DFT results

Within r2SCAN+rVV10, Bi4In2CaBa2 (C2/m) is found to have an imaginary part of the interband dielectric function at 3 eV of 18 and an imaginary part of the interband dielectric function at 5 eV of 6.0.

Within DFT (r2SCAN), CuAsSe (Pnma) is found to have an imaginary part of the interband dielectric function at 3 eV of 12 and an imaginary part of the interband dielectric function at 5 eV of 5.4.

Hf2AsSe2 (R-3m) was studied in r2SCAN+rVV10, where its imaginary part of the interband dielectric function at 3 eV equals 7.8 and its imaginary part of the interband dielectric function at 5 eV equals 9.8.

AgPd12Ti3 (P4/mmm) was studied in DFT (r2SCAN), where its imaginary part of the interband dielectric function at 0.5 eV equals 35, its imaginary part of the interband dielectric function at 0.75 eV equals 21, its imaginary part of the interband dielectric function at 1 eV equals 23, its imaginary part of the interband dielectric function at 1.25 eV equals 40, its imaginary part of the interband dielectric function at 1.5 eV equals 51 and its imaginary part of the interband dielectric function at 2 eV equals 39.

Within DFT (r2SCAN), IrNiMg4 (P4/mmm) is found to have an imaginary part of the interband dielectric function at 3 eV of 15 and an imaginary part of the interband dielectric function at 5 eV of 4.7.

Ga5CoHf (P4/mmm) was studied in DFT (r2SCAN), where its imaginary part of the interband dielectric function at 3 eV equals 25 and its imaginary part of the interband dielectric function at 5 eV equals 12.

InZnZr (P63/mmc) was studied in DFT (r2SCAN), where its imaginary part of the interband dielectric function at 3 eV equals 17 and its imaginary part of the interband dielectric function at 5 eV equals 11.

Pd3AgAu2 (Cmmm) was studied in DFT (r2SCAN), where its imaginary part of the interband dielectric function at 3 eV equals 11 and its imaginary part of the interband dielectric function at 5 eV equals 4.9.

Within DFT (r2SCAN), ZnIr6Hf5 (Immm) is found to have an imaginary part of the interband dielectric function at 3 eV of 17 and an imaginary part of the interband dielectric function at 5 eV of 14.

Within DFT (r2SCAN), CaScPd2Ga2 (P-3m1) is found to have an imaginary part of the interband dielectric function at 3 eV of 10 and an imaginary part of the interband dielectric function at 5 eV of 6.2.

Within DFT (r2SCAN), Mg4Pd5Ag (P4/mmm) is found to have an imaginary part of the interband dielectric function at 3 eV of 7.3 and an imaginary part of the interband dielectric function at 5 eV of 4.0.

Y3LaSe4 (Pm-3m) was studied in r2SCAN+rVV10, where its imaginary part of the interband dielectric function at 3 eV equals 1.4 and its imaginary part of the interband dielectric function at 5 eV equals 6.2.

IrSc2 (Fd-3m) was studied in DFT (r2SCAN), where its imaginary part of the interband dielectric function at 0.5 eV equals 68, its imaginary part of the interband dielectric function at 0.75 eV equals 34, its imaginary part of the interband dielectric function at 1 eV equals 47, its imaginary part of the interband dielectric function at 1.25 eV equals 36, its imaginary part of the interband dielectric function at 1.5 eV equals 27 and its imaginary part of the interband dielectric function at 2 eV equals 25.

Ni9CuAl2 (P4/mmm) was studied in DFT (r2SCAN), where its imaginary part of the interband dielectric function at 0.5 eV equals 63, its imaginary part of the interband dielectric function at 0.75 eV equals 67, its imaginary part of the interband dielectric function at 1 eV equals 66, its imaginary part of the interband dielectric function at 1.25 eV equals 40, its imaginary part of the interband dielectric function at 1.5 eV equals 28 and its imaginary part of the interband dielectric function at 2 eV equals 20.

Within DFT (r2SCAN), Ag4Ca (I4/m) is found to have an imaginary part of the interband dielectric function at 0.5 eV of 33, an imaginary part of the interband dielectric function at 0.75 eV of 24, an imaginary part of the interband dielectric function at 1 eV of 28, an imaginary part of the interband dielectric function at 1.25 eV of 24, an imaginary part of the interband dielectric function at 1.5 eV of 23 and an imaginary part of the interband dielectric function at 2 eV of 10.

Within DFT (r2SCAN), FePuC2 (P4/nmm) is found to have an imaginary part of the interband dielectric function at 0.5 eV of 40, an imaginary part of the interband dielectric function at 0.75 eV of 34, an imaginary part of the interband dielectric function at 1 eV of 31, an imaginary part of the interband dielectric function at 1.25 eV of 29, an imaginary part of the interband dielectric function at 1.5 eV of 23 and an imaginary part of the interband dielectric function at 2 eV of 22.

Within DFT (r2SCAN), NbHfSi2As2 (P4mm) is found to have an imaginary part of the interband dielectric function at 3 eV of 25 and an imaginary part of the interband dielectric function at 5 eV of 14.

Ca4Al3Sn (Pmm2) was studied in DFT (r2SCAN), where its imaginary part of the interband dielectric function at 0.5 eV equals 17, its imaginary part of the interband dielectric function at 0.75 eV equals 14, its imaginary part of the interband dielectric function at 1 eV equals 21, its imaginary part of the interband dielectric function at 1.25 eV equals 24, its imaginary part of the interband dielectric function at 1.5 eV equals 16 and its imaginary part of the interband dielectric function at 2 eV equals 16.

Within DFT (r2SCAN), Cu16Mg6Si7 (Fm-3m) is found to have an imaginary part of the interband dielectric function at 0.5 eV of 85, an imaginary part of the interband dielectric function at 0.75 eV of 44, an imaginary part of the interband dielectric function at 1 eV of 43, an imaginary part of the interband dielectric function at 1.25 eV of 25, an imaginary part of the interband dielectric function at 1.5 eV of 20 and an imaginary part of the interband dielectric function at 2 eV of 30.

Pd5Ge (C2/m) was studied in DFT (r2SCAN), where its imaginary part of the interband dielectric function at 0.5 eV equals 94, its imaginary part of the interband dielectric function at 0.75 eV equals 69, its imaginary part of the interband dielectric function at 1 eV equals 52, its imaginary part of the interband dielectric function at 1.25 eV equals 38, its imaginary part of the interband dielectric function at 1.5 eV equals 31 and its imaginary part of the interband dielectric function at 2 eV equals 19.

Within DFT (r2SCAN), La6Ru2Au (C2/m) is found to have an imaginary part of the interband dielectric function at 0.5 eV of 88, an imaginary part of the interband dielectric function at 0.75 eV of 56, an imaginary part of the interband dielectric function at 1 eV of 37, an imaginary part of the interband dielectric function at 1.25 eV of 28, an imaginary part of the interband dielectric function at 1.5 eV of 23 and an imaginary part of the interband dielectric function at 2 eV of 21.

Zn3Pd4Zr2 (C2/m) was studied in DFT (r2SCAN), where its imaginary part of the interband dielectric function at 0.5 eV equals 52, its imaginary part of the interband dielectric function at 0.75 eV equals 42, its imaginary part of the interband dielectric function at 1 eV equals 36, its imaginary part of the interband dielectric function at 1.25 eV equals 33, its imaginary part of the interband dielectric function at 1.5 eV equals 31 and its imaginary part of the interband dielectric function at 2 eV equals 18.

Cu5InGe (P4/mmm) was studied in DFT (r2SCAN), where its imaginary part of the interband dielectric function at 0.5 eV equals 43, its imaginary part of the interband dielectric function at 0.75 eV equals 27, its imaginary part of the interband dielectric function at 1 eV equals 14, its imaginary part of the interband dielectric function at 1.25 eV equals 10, its imaginary part of the interband dielectric function at 1.5 eV equals 10 and its imaginary part of the interband dielectric function at 2 eV equals 7.8.

Ga3RhBa2 (P63/mmc) was studied in DFT (r2SCAN), where its imaginary part of the interband dielectric function at 0.5 eV equals 46, its imaginary part of the interband dielectric function at 0.75 eV equals 32, its imaginary part of the interband dielectric function at 1 eV equals 32, its imaginary part of the interband dielectric function at 1.25 eV equals 24, its imaginary part of the interband dielectric function at 1.5 eV equals 14 and its imaginary part of the interband dielectric function at 2 eV equals 12.